DFT results

hafnium ruthenium boride HfRu₃B in Pm3̄m, No. 221
functional: Meep, on r2SCAN
wire-grid extinction ratio at 248 nm: 31.0 dB
wire-grid transmittance at 248 nm: 52 %

magnesium telluride MgTe in F4̄3m, No. 216
functional: G₀W₀@r2SCAN, with spin-orbit coupling where it matters, at 300 K
density-of-states mass of the holes by G0W0: 1.61 mₑ

Ag₂CdSe₄Si in I4̄2m, No. 121
functional: r2SCAN's bands fitted to HSE06's (with spin-orbit coupling)
band gap of the bands used, in HSE06 with spin-orbit coupling: 1.37 eV

BiITe in P3m1, No. 156
functional: r2SCAN+D4
density: 6.57 g/cm³
energy above competing phases: -31 meV/atom
measured: density = 6.91 g/cm³

calcium copper phosphide CaCu₄P₃ in P4/mmm, No. 123
functional: r²SCAN
volume: 14.6 Å³ per atom

Rb2CdSiSe4 in I-42m
functional: DD-r2SCANH with spin-orbit coupling
excess of the least direct gap over the band gap by DD-r2SCANH: 0.00 eV

silver cadmium gallium telluride AgCd₂GaTe₄ in I4̄2m, No. 121
functional: HSE06
complexity factor of the electrons in HSE06: 0.9
electron mass in HSE06, in the lightest direction: 0.10 mₑ
electron mass in HSE06, in the heaviest direction: 0.10 mₑ
least vertical distance from the electrons' band to the next, near its edge, in HSE06: 1.47 eV
assured complexity factor of the electrons in HSE06: 0.9
assured density-of-states mass of the electrons in HSE06: 0.10 mₑ

L21 Co₂MnSi
functional: r²SCAN
density: 7.66 g/cm³
energy above competing phases: -122 meV/atom
cohesive energy: 4.83 eV/atom
states at Fermi level: 0.28 per eV per atom

Zn2NiSeO6 in C2/c
functional: r2SCAN+U
formation energy: -1.24 eV per atom

Ca₂InN₄P in P2₁, No. 4
functional: r²SCAN
density: 4.32 g/cm³
energy above competing phases: 114 meV/atom
cohesive energy: 4.55 eV/atom

Bi₂GeS₄ in R3̄m, No. 166
functional: Meep, on r2SCAN with the gap of HSE06
wire-grid extinction ratio at 193 nm: 10.7 dB
wire-grid transmittance at 193 nm: 26 %

lanthanum zinc oxide La₅Zn₂O₂ in Ima2, No. 46
functional: r²SCAN
London penetration depth without defects in r2SCAN, with any correction for spin-orbit coupling: 134 nm
coherence length without defects in r2SCAN, with any correction for spin-orbit coupling: 315 nm
product of λ and the phonons' mean square energy in r2SCAN, with any correction for spin-orbit coupling: 86 meV²
logarithmic mean energy of the phonons that couple: 8.2 meV

HfGeTe3 in Pnma
functional: r2SCAN+D4
computed band gap: 0.31 eV

calcium scandium oxide CaSc₂O₄ in Cmce, No. 64
functional: a calculation of effective masses (r2SCAN on HSE06's structure, without spin-orbit coupling)
mean hole mass: 2.09 mₑ
hole mass in the lightest direction: 0.76 mₑ
density-of-states mass of the holes: 5.61 mₑ
holes' distance to the next band at their edge: 0.35 eV
holes' least distance to the next band, among the states near their edge: 0.06 eV
distance from the holes' edge to the other spin's: 0.00 eV

bismuth indium sulfide BiInS₂ in R3̄m, No. 166
functional: HSE06
computed band gap: 0.00 eV

lithium manganese titanium oxide LiMnTiO₄ in Imma, No. 74, gap: HSE06, wavelength: 589, thickness: 50
functional: r2SCAN+U with independent particles and HSE06's gap, where absorption reaches 1 per μm
remark: by direct transitions alone, 0.11 eV above the indirect gap
photon energy at which absorption reaches 1 per μm: 2.73 eV